Computed values

crystal  symmetry  case  theory  result
Li4CeSi2  #166  temperature: 300, doping: 20  a relaxation time of 10 fs in r2SCAN with spin-orbit coupling  peak thermoelectric power factor (PF) for electrons at 300 K with a constant relaxation time of 10 fs 6.9 μW/(cm K²); p-type power factor maximised over carrier concentration at 300 K for a 10 fs scattering time 21.3 μW/(cm K²)
CaAuSb  #216  temperature: 300, doping: 20  a relaxation time of 10 fs in r2SCAN with spin-orbit coupling  peak thermoelectric power factor (PF) for electrons at 300 K with a constant relaxation time of 10 fs 63.3 μW/(cm K²)
strontium hydride (SrH2)  #129  temperature: 300, doping: 20  a relaxation time of 10 fs in r2SCAN with spin-orbit coupling  peak thermoelectric power factor (PF) for electrons at 300 K with a constant relaxation time of 10 fs 11.7 μW/(cm K²); p-type power factor maximised over carrier concentration at 300 K for a 10 fs scattering time 5.5 μW/(cm K²)
NaCaBi  #194  temperature: 300, doping: 20  a relaxation time of 10 fs in PBE with spin-orbit coupling  peak thermoelectric power factor (PF) for electrons at 300 K with a constant relaxation time of 10 fs 13.6 μW/(cm K²); p-type power factor maximised over carrier concentration at 300 K for a 10 fs scattering time 8.5 μW/(cm K²)
Li4CeSn2  #166  temperature: 300, doping: 20  a relaxation time of 10 fs in LDA with spin-orbit coupling  peak thermoelectric power factor (PF) for electrons at 300 K with a constant relaxation time of 10 fs 1.8 μW/(cm K²); p-type power factor maximised over carrier concentration at 300 K for a 10 fs scattering time 24.9 μW/(cm K²)